DFT results

1. WMn4Sb4 in I4/m: r2SCAN, with faces that a learned potential relaxed and DFT didn't formation energy of a 5 nm particle, from slabs that a learned potential relaxed and DFT didn't 0.097 eV per atom
2. AgF4Zn in P21/c: r2SCAN, with faces that a learned potential relaxed and DFT didn't formation energy of a 5 nm particle, from slabs that a learned potential relaxed and DFT didn't -1.887 eV per atom
3. corundum-type Fe2O3: PBEsol, with faces that a learned potential relaxed and DFT didn't formation energy of a 5 nm particle, from slabs that a learned potential relaxed and DFT didn't -1.188 eV per atom
4. O15Sr4Ta4 in Cm: r2SCAN+rVV10, with faces that a learned potential relaxed and DFT didn't formation energy of a 5 nm particle, from slabs that a learned potential relaxed and DFT didn't -3.068 eV per atom
5. O3RbSb in R-3: r2SCAN+rVV10, with faces that a learned potential relaxed and DFT didn't formation energy of a 5 nm particle, from slabs that a learned potential relaxed and DFT didn't -1.733 eV per atom
6. Bi2O4Sr in P42/mbc: r2SCAN+rVV10, with faces that a learned potential relaxed and DFT didn't formation energy of a 5 nm particle, from slabs that a learned potential relaxed and DFT didn't -1.686 eV per atom
7. B2LiNaO5Zn in P-1: r2SCAN, with faces that a learned potential relaxed and DFT didn't formation energy of a 5 nm particle, from slabs that a learned potential relaxed and DFT didn't -2.242 eV per atom
8. NaNiO4V in P4122: r2SCAN, with faces that a learned potential relaxed and DFT didn't formation energy of a 5 nm particle, from slabs that a learned potential relaxed and DFT didn't -2.029 eV per atom
9. CMo2Si3Ti3 in P63/mcm, face: (0 0 1): r2SCAN, with faces that a learned potential relaxed and DFT didn't formation energy of a 5 nm particle, from slabs that a learned potential relaxed and DFT didn't -0.477 eV per atom
10. D03 Ta3W in Fm-3m: r2SCAN, with faces that a learned potential relaxed and DFT didn't formation energy of a 5 nm particle, from slabs that a learned potential relaxed and DFT didn't 0.391 eV per atom
11. Ca4Fe2KO11SbTi in P21: r2SCAN, with faces that a learned potential relaxed and DFT didn't formation energy of a 5 nm particle, from slabs that a learned potential relaxed and DFT didn't -2.514 eV per atom
12. CrB-type SiY: r2SCAN, with faces that a learned potential relaxed and DFT didn't formation energy of a 5 nm particle, from slabs that a learned potential relaxed and DFT didn't -0.650 eV per atom
13. BiLa3N in Cmcm: r2SCAN+rVV10, with faces that a learned potential relaxed and DFT didn't formation energy of a 5 nm particle, from slabs that a learned potential relaxed and DFT didn't -0.974 eV per atom
14. Sr2Sb2O7 in Fd-3m: r2SCAN+rVV10, with faces that a learned potential relaxed and DFT didn't formation energy of a 5 nm particle, from slabs that a learned potential relaxed and DFT didn't -2.173 eV per atom
15. Al5Bi3O12 in Ia-3d: r2SCAN, with faces that a learned potential relaxed and DFT didn't formation energy of a 5 nm particle, from slabs that a learned potential relaxed and DFT didn't -2.395 eV per atom
16. GaNaSi2Te6 in I4/mcm: PBEsol, with faces that a learned potential relaxed and DFT didn't formation energy of a 5 nm particle, from slabs that a learned potential relaxed and DFT didn't -0.149 eV per atom